Within HSE, Sc$_{2}$In$_{2}$Al$_{3}$N$_{7}$ (scandium indium aluminum nitride) (R3m) is found to have a calculated E$_{g}$ (direct) of 2.745 eV and a direction-averaged hole mass m$_{h}$ (harmonic mean) of 0.624 m_e.
Cs2Na2PoTe (Imma) was studied in PET-MAD-S 1.6 (machine-learned potential), where its bulk modulus B equals 15 GPa.
NaSrTeI (R3m) was studied in GGA-PBEsol, where its polarization-averaged long-wavelength refractive index equals 2.152 and its birefringence n$_{∥}$ − n$_{⊥}$ relative to the optic axis equals -0.074.
Within r²SCAN, intermetallic MgPt$_{2}$Ga (P4/mmm) is found to have a formation energy from the elements of -0.81 eV per atom.
PtNi$_{3}$Si$_{2}$ (platinum nickel silicide) (P4mm) was studied in r²SCAN, where its electronic density of states near the Fermi level (within about 0.2 eV) equals 0.190 states/eV per atom, its Drude ħω_p (rms average over x, y and z) equals 3.514 eV, its Drude ħω_p (ab-plane component) equals 3.718 eV, its c-axis unscreened plasma energy equals 3.066 eV, its directionally averaged resistivity–mean free path product equals 25.50 10⁻¹⁶ Ω m² and its ρλ perpendicular to the c-axis equals 22.59 10⁻¹⁶ Ω m².
Rh4As4Se3S (Cm) was studied in GGA-PBEsol, where its frequency of the lowest Γ-point optical mode (negative values denote imaginary frequencies) equals 121.4 cm⁻¹.
Within LDA, Ta$_{2}$WSiC$_{4}$ (P3m1) (-0.8% biaxial strain parallel to (0001)) is found to have an electronic density of states near the Fermi level (within about 0.2 eV) of 0.492 states/eV per atom, a strain-induced change in total energy of 1.648 meV per atom and an average in-plane normal stress (+ tensile, − compressive) of -2.667 GPa.
Hf$_{3}$Te$_{2}$ (hafnium telluride) (I4/mmm) was studied in rVV10, where its volume per atom equals 25.7 A^3/atom.